gaseous GaMe(OH2), name: aqua(methyl)gallium | binary-encounter-Bethe (BEB) theory on Hartree-Fock orbitals with an ωB97M-V threshold (remark: not checked against measurements) | Maxwellian EII rate coefficient at kT_e = 2 eV: 9.3e-16 m³/s | Maxwellian EII rate coefficient at kT_e = 3 eV: 4.5e-15 m³/s | Maxwellian EII rate coefficient at kT_e = 5 eV: 2e-14 m³/s | Maxwellian EII rate coefficient at kT_e = 10 eV: 7.7e-14 m³/s
gaseous Cu(NH2)2, name: diamidocopper | binary-encounter-Bethe (BEB) theory on Hartree-Fock orbitals with an ωB97M-V threshold (remark: not checked against measurements; its ionization threshold is unsure; Hartree-Fock's electronic state may differ from DFT's) | Maxwellian EII rate coefficient at kT_e = 2 eV: 4.4e-16 m³/s | Maxwellian EII rate coefficient at kT_e = 3 eV: 2.6e-15 m³/s | Maxwellian EII rate coefficient at kT_e = 5 eV: 1.3e-14 m³/s | Maxwellian EII rate coefficient at kT_e = 10 eV: 6e-14 m³/s
gaseous Si(nPr)Cl3, name: trichloro(propyl)silane | binary-encounter-Bethe (BEB) theory on Hartree-Fock orbitals with an ωB97M-V threshold (remark: not checked against measurements) | Maxwellian EII rate coefficient at kT_e = 2 eV: 2.2e-16 m³/s | Maxwellian EII rate coefficient at kT_e = 3 eV: 2.5e-15 m³/s | Maxwellian EII rate coefficient at kT_e = 5 eV: 2e-14 m³/s | Maxwellian EII rate coefficient at kT_e = 10 eV: 1.2e-13 m³/s
gaseous WCp(NO), name: (cyclopentadienyl)(nitrosyl)tungsten | binary-encounter-Bethe (BEB) theory on Hartree-Fock orbitals with an ωB97M-V threshold (remark: not checked against measurements; its ionization threshold is unsure; Hartree-Fock's electronic state may differ from DFT's; a ground state's spin is unsure; spin-contaminated) | Maxwellian EII rate coefficient at kT_e = 2 eV: 1e-15 m³/s | Maxwellian EII rate coefficient at kT_e = 3 eV: 5.7e-15 m³/s | Maxwellian EII rate coefficient at kT_e = 5 eV: 2.9e-14 m³/s | Maxwellian EII rate coefficient at kT_e = 10 eV: 1.3e-13 m³/s
gaseous Si(nPr)(OMe), name: methoxo(propyl)silicon | binary-encounter-Bethe (BEB) theory on Hartree-Fock orbitals with an ωB97M-V threshold (remark: not checked against measurements) | Maxwellian EII rate coefficient at kT_e = 2 eV: 6.3e-16 m³/s | Maxwellian EII rate coefficient at kT_e = 3 eV: 4e-15 m³/s | Maxwellian EII rate coefficient at kT_e = 5 eV: 2.3e-14 m³/s | Maxwellian EII rate coefficient at kT_e = 10 eV: 1.1e-13 m³/s
gaseous SiMe(OMe)3, name: trimethoxy(methyl)silane | binary-encounter-Bethe (BEB) theory on Hartree-Fock orbitals with an ωB97M-V threshold (remark: not checked against measurements) | Maxwellian EII rate coefficient at kT_e = 2 eV: 1.9e-16 m³/s | Maxwellian EII rate coefficient at kT_e = 3 eV: 2e-15 m³/s | Maxwellian EII rate coefficient at kT_e = 5 eV: 1.6e-14 m³/s | Maxwellian EII rate coefficient at kT_e = 10 eV: 1e-13 m³/s
gaseous Ge(tBu)Cl3, name: (tert-butyl)trichlorogermane | binary-encounter-Bethe (BEB) theory on Hartree-Fock orbitals with an ωB97M-V threshold (remark: not checked against measurements) | Maxwellian EII rate coefficient at kT_e = 2 eV: 2.8e-16 m³/s | Maxwellian EII rate coefficient at kT_e = 3 eV: 2.9e-15 m³/s | Maxwellian EII rate coefficient at kT_e = 5 eV: 2.3e-14 m³/s | Maxwellian EII rate coefficient at kT_e = 10 eV: 1.4e-13 m³/s
gaseous Ta(NtBu)(NEt2)2, name: (tert-butylimido)bis(diethylamido)tantalum | binary-encounter-Bethe (BEB) theory on Hartree-Fock orbitals with an ωB97M-V threshold (remark: not checked against measurements; Hartree-Fock's electronic state may differ from DFT's) | Maxwellian EII rate coefficient at kT_e = 2 eV: 1.7e-15 m³/s | Maxwellian EII rate coefficient at kT_e = 3 eV: 1e-14 m³/s | Maxwellian EII rate coefficient at kT_e = 5 eV: 5.8e-14 m³/s | Maxwellian EII rate coefficient at kT_e = 10 eV: 2.9e-13 m³/s
gaseous AlMe2(OiPr), name: isopropoxodimethylaluminium (DMAI) | binary-encounter-Bethe (BEB) theory on Hartree-Fock orbitals with an ωB97M-V threshold (remark: not checked against measurements) | Maxwellian EII rate coefficient at kT_e = 2 eV: 3e-16 m³/s | Maxwellian EII rate coefficient at kT_e = 3 eV: 2.8e-15 m³/s | Maxwellian EII rate coefficient at kT_e = 5 eV: 2e-14 m³/s | Maxwellian EII rate coefficient at kT_e = 10 eV: 1.2e-13 m³/s
gaseous RuO(OH)2, name: dihydroxooxoruthenium | binary-encounter-Bethe (BEB) theory on Hartree-Fock orbitals with an ωB97M-V threshold (remark: not checked against measurements; Hartree-Fock's electronic state may differ from DFT's; a ground state's spin is unsure) | Maxwellian EII rate coefficient at kT_e = 2 eV: 1e-16 m³/s | Maxwellian EII rate coefficient at kT_e = 3 eV: 1e-15 m³/s | Maxwellian EII rate coefficient at kT_e = 5 eV: 8e-15 m³/s | Maxwellian EII rate coefficient at kT_e = 10 eV: 4.9e-14 m³/s
gaseous Ni(OH)(acac), name: (acetylacetonato)(hydroxo)nickel | binary-encounter-Bethe (BEB) theory on Hartree-Fock orbitals with an ωB97M-V threshold (remark: not checked against measurements; its ionization threshold is unsure; Hartree-Fock's electronic state may differ from DFT's) | Maxwellian EII rate coefficient at kT_e = 2 eV: 3.2e-16 m³/s | Maxwellian EII rate coefficient at kT_e = 3 eV: 2.5e-15 m³/s | Maxwellian EII rate coefficient at kT_e = 5 eV: 1.7e-14 m³/s | Maxwellian EII rate coefficient at kT_e = 10 eV: 9.7e-14 m³/s
gaseous LaCl3(NCMe), name: (acetonitrile)trichlorolanthanum | binary-encounter-Bethe (BEB) theory on Hartree-Fock orbitals with an ωB97M-V threshold (remark: not checked against measurements; Hartree-Fock's electronic state may differ from DFT's) | Maxwellian EII rate coefficient at kT_e = 2 eV: 5.4e-16 m³/s | Maxwellian EII rate coefficient at kT_e = 3 eV: 4.6e-15 m³/s | Maxwellian EII rate coefficient at kT_e = 5 eV: 3e-14 m³/s | Maxwellian EII rate coefficient at kT_e = 10 eV: 1.5e-13 m³/s
gaseous Si(NMe2), name: (dimethylamido)silicon | binary-encounter-Bethe (BEB) theory on Hartree-Fock orbitals with an ωB97M-V threshold (remark: not checked against measurements) | Maxwellian EII rate coefficient at kT_e = 2 eV: 1.4e-15 m³/s | Maxwellian EII rate coefficient at kT_e = 3 eV: 6.2e-15 m³/s | Maxwellian EII rate coefficient at kT_e = 5 eV: 2.6e-14 m³/s | Maxwellian EII rate coefficient at kT_e = 10 eV: 1e-13 m³/s
gaseous ZrCl3(NSi2H6), name: trichloro(disilylamido)zirconium | binary-encounter-Bethe (BEB) theory on Hartree-Fock orbitals with an ωB97M-V threshold (remark: not checked against measurements; Hartree-Fock's electronic state may differ from DFT's) | Maxwellian EII rate coefficient at kT_e = 2 eV: 3e-16 m³/s | Maxwellian EII rate coefficient at kT_e = 3 eV: 3.2e-15 m³/s | Maxwellian EII rate coefficient at kT_e = 5 eV: 2.5e-14 m³/s | Maxwellian EII rate coefficient at kT_e = 10 eV: 1.4e-13 m³/s
gaseous W(tBu)F5, name: (tert-butyl)pentafluorotungsten | binary-encounter-Bethe (BEB) theory on Hartree-Fock orbitals with an ωB97M-V threshold (remark: not checked against measurements; Hartree-Fock's electronic state may differ from DFT's) | Maxwellian EII rate coefficient at kT_e = 2 eV: 1.2e-16 m³/s | Maxwellian EII rate coefficient at kT_e = 3 eV: 1.3e-15 m³/s | Maxwellian EII rate coefficient at kT_e = 5 eV: 1.2e-14 m³/s | Maxwellian EII rate coefficient at kT_e = 10 eV: 8.2e-14 m³/s
gaseous BiOF, name: fluorooxobismuth | binary-encounter-Bethe (BEB) theory on Hartree-Fock orbitals with an ωB97M-V threshold (remark: not checked against measurements) | Maxwellian EII rate coefficient at kT_e = 2 eV: 1.3e-16 m³/s | Maxwellian EII rate coefficient at kT_e = 3 eV: 1.1e-15 m³/s | Maxwellian EII rate coefficient at kT_e = 5 eV: 7.6e-15 m³/s | Maxwellian EII rate coefficient at kT_e = 10 eV: 4.1e-14 m³/s
gaseous Hf(tBu)Cl3, name: (tert-butyl)trichlorohafnium | binary-encounter-Bethe (BEB) theory on Hartree-Fock orbitals with an ωB97M-V threshold (remark: not checked against measurements; Hartree-Fock's electronic state may differ from DFT's) | Maxwellian EII rate coefficient at kT_e = 2 eV: 4e-16 m³/s | Maxwellian EII rate coefficient at kT_e = 3 eV: 3.6e-15 m³/s | Maxwellian EII rate coefficient at kT_e = 5 eV: 2.7e-14 m³/s | Maxwellian EII rate coefficient at kT_e = 10 eV: 1.5e-13 m³/s
gaseous Zr(NMe2), name: (dimethylamido)zirconium | binary-encounter-Bethe (BEB) theory on Hartree-Fock orbitals with an ωB97M-V threshold (remark: not checked against measurements; Hartree-Fock's electronic state may differ from DFT's; a ground state's spin is unsure) | Maxwellian EII rate coefficient at kT_e = 2 eV: 3.3e-15 m³/s | Maxwellian EII rate coefficient at kT_e = 3 eV: 1.2e-14 m³/s | Maxwellian EII rate coefficient at kT_e = 5 eV: 4.4e-14 m³/s | Maxwellian EII rate coefficient at kT_e = 10 eV: 1.4e-13 m³/s
gaseous BH2Et, name: ethylborane | binary-encounter-Bethe (BEB) theory on Hartree-Fock orbitals with an ωB97M-V threshold (remark: not checked against measurements) | Maxwellian EII rate coefficient at kT_e = 2 eV: 1.1e-16 m³/s | Maxwellian EII rate coefficient at kT_e = 3 eV: 1.1e-15 m³/s | Maxwellian EII rate coefficient at kT_e = 5 eV: 9e-15 m³/s | Maxwellian EII rate coefficient at kT_e = 10 eV: 5.3e-14 m³/s
gaseous BMe3, name: trimethylborane | binary-encounter-Bethe (BEB) theory on Hartree-Fock orbitals with an ωB97M-V threshold (remark: not checked against measurements) | Maxwellian EII rate coefficient at kT_e = 2 eV: 1.8e-16 m³/s | Maxwellian EII rate coefficient at kT_e = 3 eV: 1.7e-15 m³/s | Maxwellian EII rate coefficient at kT_e = 5 eV: 1.3e-14 m³/s | Maxwellian EII rate coefficient at kT_e = 10 eV: 7.3e-14 m³/s
gaseous MnBr(CO)5, name: bromopentacarbonylmanganese | binary-encounter-Bethe (BEB) theory on Hartree-Fock orbitals with an ωB97M-V threshold (remark: not checked against measurements; its ionization threshold is unsure; Hartree-Fock's electronic state may differ from DFT's) | Maxwellian EII rate coefficient at kT_e = 2 eV: 6.7e-16 m³/s | Maxwellian EII rate coefficient at kT_e = 3 eV: 4.3e-15 m³/s | Maxwellian EII rate coefficient at kT_e = 5 eV: 2.4e-14 m³/s | Maxwellian EII rate coefficient at kT_e = 10 eV: 1.2e-13 m³/s
gaseous IrF(NH2), name: amidofluoroiridium | binary-encounter-Bethe (BEB) theory on Hartree-Fock orbitals with an ωB97M-V threshold (remark: not checked against measurements; Hartree-Fock's electronic state may differ from DFT's; a ground state's spin is unsure) | Maxwellian EII rate coefficient at kT_e = 2 eV: 2.1e-16 m³/s | Maxwellian EII rate coefficient at kT_e = 3 eV: 1.7e-15 m³/s | Maxwellian EII rate coefficient at kT_e = 5 eV: 1.1e-14 m³/s | Maxwellian EII rate coefficient at kT_e = 10 eV: 5.7e-14 m³/s
gaseous P4, name: tetraphosphorus | binary-encounter-Bethe (BEB) theory on Hartree-Fock orbitals with an ωB97M-V threshold (remark: not checked against measurements) | Maxwellian EII rate coefficient at kT_e = 2 eV: 7.9e-16 m³/s | Maxwellian EII rate coefficient at kT_e = 3 eV: 5.6e-15 m³/s | Maxwellian EII rate coefficient at kT_e = 5 eV: 3e-14 m³/s | Maxwellian EII rate coefficient at kT_e = 10 eV: 1.3e-13 m³/s
gaseous Ga(SiMe3)Cl2, name: dichloro(trimethylsilyl)gallium | binary-encounter-Bethe (BEB) theory on Hartree-Fock orbitals with an ωB97M-V threshold (remark: not checked against measurements) | Maxwellian EII rate coefficient at kT_e = 2 eV: 3.7e-16 m³/s | Maxwellian EII rate coefficient at kT_e = 3 eV: 3.5e-15 m³/s | Maxwellian EII rate coefficient at kT_e = 5 eV: 2.5e-14 m³/s | Maxwellian EII rate coefficient at kT_e = 10 eV: 1.4e-13 m³/s